The hydrogen interstitial next to a boron atom occupying an aluminum lattice site in wurtzite AlN (net spin 0 μB at charge +1 and 1 μB at charge 0) was studied in HISS (remark: one charge is never the lowest (negative U); this method missed its lab check), where its ε(+/0) − E_v equals 4.92 eV and its donor ionization energy (+/0) equals 1.70 eV. Within G0W0@r2SCAN + r2SCAN relaxation energies, a cadmium atom occupying a hafnium lattice site in t-HfO₂ (remark: the host's gap may be too narrow; the carriers probably lie mostly on the host's atoms; not converged with the cell's size; not checked against measurements) is found to have an ε(0/2-) − E_v of 1.46 eV. Within dielectric-dependent range-separated hybrid r2SCAN, free-standing 2H-MoTe₂ monolayer with C replacing one Te atom and a neighbouring Te atom missing from the same plane (remark: the defect holds the carrier little better than the perfect sheet does; such values missed their lab check) is found to have an ε(-/2-) − E_v of 1.84 eV, an E_c − ε(-/2-) of 0.06 eV and a defect level ε(-1/-2) with respect to the vacuum level of -3.56 eV. Ge on Si's site next to Hf on Si's site in β-Si3N4 (P63/m) (net spin 0 μB at charge 0 and 1 μB at charge -1) was studied in HISS (remark: one charge is never the lowest (negative U); the pair isn't bound at some charges; this method missed its lab check), where its acceptor ionization energy (0/-) equals 5.28 eV and its E_c − ε(0/-) equals 1.35 eV. Ir on Ti's site in Pb2ZrTiO6 (R3m) was studied in HSE06 (remark: spin-orbit coupling matters here, and is left out; less sure for a partly filled d or f shell; the host's gap is unsure), where its ε(2+/+) − E_v equals 0.91 eV, its E_c − ε(2+/+) equals 3.01 eV, its ε(+/0) − E_v equals 1.30 eV, its donor ionization energy (+/0) equals 2.62 eV, its acceptor ionization energy (0/-) equals 1.75 eV and its E_c − ε(0/-) equals 2.17 eV. Within HSE06, interstitial nitrogen in c-BN (net spin 2 μB at charge +1 and 1 μB at charge 0) is found to have an ε(+/0) − E_v of 1.76 eV and a donor ionization energy (+/0) of 4.03 eV. Within DD-RSH-CAM, a hafnium atom occupying an aluminum lattice site in cubic Al₈SbAs₇ (F4̄3m) (an ordered alloy, on the 16e site with 4 As neighbours at a mean 2.48 Å) (remark: spin-orbit coupling matters here, and is left out; less sure for a partly filled d or f shell; this method missed its lab check) is found to have an ε(+/0) − E_v of 1.45 eV and a donor ionization energy (+/0) of 0.33 eV. Within DD-r2SCAN, a zirconium atom occupying a magnesium lattice site in cubic MgO (Fm3̄m) (net spin 1 μB at charge +1 and 2 μB at charge 0) is found to have an ε(+/0) − E_v of 6.98 eV and a donor ionization energy (+/0) of 1.65 eV. Within r2SCAN+rVV10 on r2SCAN geometries, an extra Ga atom in amorphous LaAlO3 (mean over cells' lowest sites) (remark: not checked against measurements; a learned potential made the glass) is found to have an ε(3+/+) − E_v of 2.32 eV. Within r2SCAN, a substitutional gold atom in cubic diamond (C) (net spin 3 μB at charge 0 and 2 μB at charge -1) (remark: this method missed its lab check) is found to have an acceptor ionization energy (0/-) of 3.02 eV and an E_c − ε(0/-) of 1.34 eV. Within r2SCAN, the fluorine interstitial next to a substitutional platinum atom in diamond cubic Si (net spin 0 μB at charge +1 and 1 μB at charge 0, in a metastable form at charge +1) (remark: this method missed its lab check) is found to have an ε(+/0) − E_v of 0.39 eV and a donor ionization energy (+/0) of 0.38 eV. P on F's site in rhombohedral YOF (R-3m) was studied in DD-RSH-CAM (remark: the host's gap may be too wide), where its ε(4+/0) − E_v equals 4.86 eV and its E_c − ε(4+/0) equals 3.66 eV. The silver interstitial in zinc-blende BP was studied in HSE06 + a hydrogenic model with r2SCAN's band mass (remark: a lower state may be missing; less sure for a partly filled d or f shell; this method missed its lab check), where its ε(+/0) − E_v equals 1.91 eV and its donor ionization energy (+/0) equals 0.06 eV. Within HSE06, a tungsten atom occupying an aluminum lattice site in corundum (Al₂O₃) (net spin 2 μB at charge -1 and 1 μB at charge -2) (remark: one charge is never the lowest (negative U); a lower state was found) is found to have an ε(-/2-) − E_v of 8.06 eV and an E_c − ε(-/2-) of 0.06 eV. A scandium atom occupying a germanium lattice site in triclinic Ge₄SeS₃ (P1̄) (an ordered alloy, on the 2i site with 3 S neighbours at a mean 2.44 Å) was studied in r2SCAN+rVV10 with HSE06 band edges + a hydrogenic model with r2SCAN's band mass (remark: less sure for a partly filled d or f shell; this method missed its lab check), where its ε(+/0) − E_v equals 1.59 eV and its donor ionization energy (+/0) equals 0.03 eV. Within HSE06, a titanium atom occupying a silicon lattice site in sinoite (Si₂N₂O) (net spin 1 μB at charge -1 and 2 μB at charge -2) (remark: one charge is never the lowest (negative U)) is found to have an ε(-/2-) − E_v of 6.48 eV and an E_c − ε(-/2-) of 0.12 eV. Within G0W0@r2SCAN + r2SCAN+rVV10 relaxation energies, the copper interstitial in stibnite Sb₂S₃ (remark: a lower state may be missing; less sure for a partly filled d or f shell; a charge may not be stable; not converged with the cell's size; not checked against measurements) is found to have an ε(3+/+) − E_v of 0.00 eV. The tungsten interstitial in orthorhombic Sb₂Se₃ was studied in r2SCAN+rVV10 with HSE06 band edges (remark: a lower state may be missing; spin-orbit coupling matters here, and is left out; less sure for a partly filled d or f shell; a charge may not be stable; an unsure finite-size correction), where its ε(6+/5+) − E_v equals 0.26 eV and its E_c − ε(6+/5+) equals 1.15 eV. Within DD-RSH-CAM, a barium atom occupying a titanium lattice site in cubic perovskite SrTiO₃ is found to have an ε(0/2-) − E_v of 2.05 eV and an E_c − ε(0/2-) of 2.22 eV. A gold atom occupying a gallium lattice site in monoclinic GaAl₇N₈ (Cm) (an ordered alloy) was studied in r2SCAN with HSE06 band edges (remark: spin-orbit coupling matters here, and is left out; less sure for a partly filled d or f shell; a charge may not be stable; the host's gap may be too narrow), where its ε(2+/+) − E_v equals 0.22 eV and its E_c − ε(2+/+) equals 5.01 eV. A substitutional indium atom next to a substitutional aluminum atom in diamond-cubic Ge (net spin 1 μB at charge -1 and 0 μB at charge -2) was studied in DD-r2SCAN (remark: the pair isn't bound at some charges), where its ε(-/2-) − E_v equals 0.41 eV and its E_c − ε(-/2-) equals 0.29 eV. When CdTe (F-43m) is measured, the defect level above the valence band is 68.2 meV (for P, acceptor on Te site, 1s3/2 ground state) and the defect level above the valence band is 68.2 meV (for P, acceptor, Te site, photoluminescence). P on Te's site in zinc-blende CdTe (F-43m) was studied in DD-RSH-CAM (remark: spin-orbit coupling matters here, and is left out; may be too deep; this method missed its lab check), where its acceptor ionization energy (0/-) equals 0.32 eV and its E_c − ε(0/-) equals 1.64 eV. Within HSE06, an aluminum atom occupying a tin lattice site next to an aluminum atom occupying a tin lattice site in tetragonal rutile SnO₂ (in its lowest form at each charge) (remark: the pair may not be bound; not checked against measurements) is found to have an ε(-/2-) − E_v of 1.54 eV, a shift per unit pressure of the (-1/-2) defect level measured from the valence band edge, E_T − E_V of 1 meV/GPa and a pressure coefficient of the (-1/-2) transition level relative to the conduction band, as depth below the CBM of 54 meV/GPa. an Co atom inserted into amorphous La₂O₃ (mean over cells' lowest sites) was studied in r2SCAN (remark: not checked against measurements; a learned potential made the glass; charge or spin leaves the guest in some cells), where its ε(+/0) − E_v equals 3.04 eV.